* monoclinic SOI2 (P21/m), on the lattice of SOBr2: r2SCAN+D3(BJ) mean distance to the closest neighbouring atom 2.009 Å, average distance from the I site to its first coordination shell 2.558 Å
* monoclinic SiSn (Cm), at 6 GPa: r2SCAN lowest zone-centre optic mode frequency (negative when imaginary) 34.71 cm⁻¹